| Formula | Symmetry | System | Method | Remark | Substitution energy [eV] |
|---|---|---|---|---|---|
| Ga3InTe4 | #156 | gallium-site zinc (site 1 of 3), 1 of 12 replaced | PET-OMat-S+D3(BJ) (machine-learned potential) | - | 0.34 |
| Zn2SSe | #115 | zinc-site indium (next to 4 S), 1 of 16 replaced | r2SCAN | - | 1.86 |
| IrLaSi3 | #107 | iridium-site silver, 1 of 5 replaced | PBEsol | - | 2.53 |
| WMo3S2Se6 | Cm | Bi substituting for Mo (site 1 of 3), 1 in 6 | PET-OMat-S+D3(BJ) (machine-learned potential) | - | 5.05 |
| SnSrO3 | #74 | oxygen-site nitrogen (3-fold site), 1 of 24 replaced | PBEsol | doubtful: it includes the strain energy of another functional's geometry | 5.15 |
| AuLiS | #70 | lithium-site zinc, 1 of 8 replaced | PBE | - | 2.82 |
| In2Sc5YN8 | #160 | nitrogen-site sulfur (site 7 of 8), 1 of 24 replaced | PBE | - | 0.57 |
| Al5Sb4Bi | I-4m2 | Te substituting for Bi, 1 in 5 | PBE | doubtful | -0.15 |
| Bi2TeI | #166 | tellurium-site arsenic, 1 of 8 replaced | LDA | doubtful | 0.54 |
| C15 Al2Ca | - | aluminum-site germanium, 1 of 16 replaced | LAK | doubtful: it includes the strain energy of another functional's geometry | -0.06 |
| wurtzite AlN | P63mc | In substituting for Al, 1 in 18 | r2SCAN+rVV10 | doubtful: it includes the strain energy of another functional's geometry | 3.72 |
| L10 AlTi | - | aluminum-site indium, 1 of 16 replaced | LDA | doubtful: it includes the strain energy of another functional's geometry | 0.38 |